HCOOH* → CHOH* + O* on Mo(110) already carrying 5.3 × 10¹⁴ Cl adatoms/cm², 1.12 nm² surface supercell | harmonic transition-state theory on optB88-vdW//rev-vdW-DF2 (remark: the same calculation in rev-vdW-DF2 missed its lab check on clean surfaces' barriers; the barrier may be too high, as the path starts above the reactants' lowest state; the layer rearranges into a higher form than its reference, and a lower one may exist; any barrier to entering the layer is left out) | log10(reaction probability per collision from the gas) at 300 °C, site blocking by the layer ignored 0.0
reaction Ru(EtCp)(dmpd)* → Ru(dmpd)* + (EtCp)* on Ru(0001) precovered with 5.0 H per nm², 1.59 nm² cell, dmpd: 2,4-dimethylpentadienyl | harmonic transition-state theory on RPBE//rev-vdW-DF2 (remark: the search may have missed a lower arrangement of the layer; any barrier to entering the layer is left out; DFT didn't follow the whole path; the saddle is mainly another motion than the bond's breaking; may be too fast, as any rise to the separated fragments isn't counted) | log10(reaction probability per collision from the gas) at 300 °C, site blocking by the layer ignored -21.8